Calculated properties

crystal & symmetry & case & method & remark & result \\
\hline
m-HfO$_2$ & - & Nb$_\text{Hf}$–H$_\text{i}$ center, net magnetization 1 μB (q = +1), 0 μB (q = 0), metastable geometry for q = +1 & DD-r2SCAN & a lower electronic state was found; one vibration describes it poorly; such values missed their lab check & S$_{HR}$ in charge state +1, from the geometry of charge state 0 32; effective phonon energy at charge +1, +1/0 configuration coordinate 94 meV; S$_{HR}$ in charge state 0, from the geometry of charge state +1 32; effective phonon energy at charge 0, +1/0 configuration coordinate 80 meV \\
alpha-quartz SiO$_2$ & - & C$_\text{Si}$–F$_\text{i}$ center, total magnetic moment 1 μB for q = -2 and 0 μB for q = -3 & hybrid DFT (HSE06) & it has rearranged away from the named sites; the pair isn't bound at some charges; an unsure charge correction; one vibration describes it poorly; from an extrapolated curve; such values missed their lab check & S$_{HR}$ in charge state -3, from the geometry of charge state -2 74 \\
diamond cubic Si & - & N$_\text{i}$–O$_\text{i}$ center, total magnetic moment 0 μB for q = +1 and 1 μB for q = 0 & HISS & one charge is never the lowest (negative U); one vibration describes it poorly; such values missed their lab check & S$_{HR}$ in charge state +1, from the geometry of charge state 0 17; effective phonon energy at charge +1, +1/0 configuration coordinate 51 meV; effective phonon energy at charge 0, +1/0 configuration coordinate 25 meV; full width at half maximum of the emission band at 0 K for hole capture at charge 0 0.16 eV \\
cubic GaAs & - & N$_\text{As}$–H$_\text{i}$ center, net magnetization 1 μB (q = 0), 0 μB (q = -1), metastable geometry for q = 0 & DD-r2SCAN & one vibration describes it poorly; from an extrapolated curve; such values missed their lab check & S$_{HR}$ in charge state 0, from the geometry of charge state -1 51 \\
cubic Sc$_2$O$_3$ & No. 206 & H$_\text{i}$, total magnetic moment 0 μB for q = +1 and 1 μB for q = 0 & DFT (r2SCAN) & one charge is never the lowest (negative U); one vibration describes it poorly; such values missed their lab check & S$_{HR}$ in charge state +1, from the geometry of charge state 0 47; effective phonon energy at charge +1, +1/0 configuration coordinate 95 meV; effective phonon energy at charge 0, +1/0 configuration coordinate 68 meV \\
β-Ga2O3 & C2/m & S on O's site next to interstitial H, on the O site with 3 Ga neighbours at a mean 1.91 Å, net spin 0 μB at charge +3 and 1 μB at charge +2 & DD-r2SCAN & a lower electronic state was found; one charge is never the lowest (negative U); the pair isn't bound at some charges; one vibration describes it poorly; from an extrapolated curve; such values missed their lab check & S$_{HR}$ in charge state +2, from the geometry of charge state +3 72 \\
bixbyite Y$_2$O$_3$ & - & Ni$_\text{Y}$, Y site with 6 O ligands, mean bond length 2.28 Å, net spin moment 2 μB when the charge is -1 and 1 μB when it is -2, metastable geometry at charge -1 & DFT (r2SCAN) & one vibration describes it poorly; from an extrapolated curve; such values missed their lab check & S$_{HR}$ in charge state -2, from the geometry of charge state -1 74 \\
α-Al2O3 & R-3c & C on O's site next to interstitial H, net spin 0 μB at charge +3 and 1 μB at charge +2, in a metastable form at charge +2 & HISS & it has rearranged away from the named sites; one charge is never the lowest (negative U); one vibration describes it poorly; such values missed their lab check & S$_{HR}$ in charge state +3, from the geometry of charge state +2 35; effective phonon energy at charge +3, +3/+2 configuration coordinate 94 meV; S$_{HR}$ in charge state +2, from the geometry of charge state +3 70; effective phonon energy at charge +2, +3/+2 configuration coordinate 60 meV \\
diamond-cubic Ge & - & C$_\text{Ge}$–P$_\text{Ge}$ center, total magnetic moment 0 μB for q = +1 and 1 μB for q = 0 & hybrid DFT (HSE06) & a lower electronic state was found; the pair isn't bound at some charges; one vibration describes it poorly; from an extrapolated curve; such values missed their lab check & S$_{HR}$ in charge state 0, from the geometry of charge state +1 40 \\
rhombohedral perovskite LaAlO$_3$ & - & N$_\text{O}$, net magnetization 0 μB (q = +3), 1 μB (q = +2), metastable geometry for q = +2 & DFT (r2SCAN) & it has rearranged away from the named sites; one charge is never the lowest (negative U); one vibration describes it poorly; from an extrapolated curve; such values missed their lab check & S$_{HR}$ in charge state +3, from the geometry of charge state +2 27; S$_{HR}$ in charge state +2, from the geometry of charge state +3 110 \\
wurtzite GaN & No. 186 & F$_\text{N}$–Sc$_\text{Ga}$ center, total magnetic moment 0 μB for q = +2 and 1 μB for q = +1 & DFT (r2SCAN) & one charge is never the lowest (negative U); one vibration describes it poorly; from an extrapolated curve; such values missed their lab check & S$_{HR}$ in charge state +1, from the geometry of charge state +2 37 \\
InGaZnO$_4$ & No. 10 & N$_\text{O}$–Sn$_\text{In}$ center, cation-ordered cell, In site with 6 O neighbours (mean In–O 2.19 Å), O site with 1 Ga + 3 In neighbours (mean 2.15 Å), total moment 1 μB at q = +3 and 2 μB at q = +2, metastable configuration at q = +2 & DD-r2SCAN & it has rearranged away from the named sites; one charge is never the lowest (negative U); the pair isn't bound at some charges; one vibration describes it poorly; from an extrapolated curve; such values missed their lab check & S$_{HR}$ in charge state +2, from the geometry of charge state +3 53 \\